Calculated properties

Zr₂ZnAl (Pmmm) was studied in HSE12 (remark: without LO-TO splitting), where its top optical phonon equals 279 cm-1.
SrCaPb4O10 (P1) was studied in MACE-MPA-0 (machine-learned potential) (remark: without LO-TO splitting), where its top optical phonon equals 571 cm-1.